DFT results

Within GGA-PBEsol, Ti3Cu2AgS8 (R-3m, rhombohedral) is found to have a transverse speed of sound in a polycrystal of 2.501 km/s and an elastic Debye temperature of 322.6 K.